Simulation summary

Q: What does PBE perturbation theory for the electronic part and Born charges, with r2SCAN-D4 force constants give for CHA-type SiGeO4 with 10 CH2 bridges?
A: The static dielectric constant εs is 3.67.

Task: estimate the PBE perturbation theory for the electronic part and Born charges, with r2SCAN-D4 force constants result for ATO-type SiGeO4 with 10 CF2 bridges.
Answer: static dielectric constant εs 4.21

Q: What does PBE perturbation theory for the electronic part and Born charges, with r2SCAN-D4 force constants give for SiO2 zeolite TON with 2 bridging CF2 groups?
A: The static dielectric constant εs is 3.55.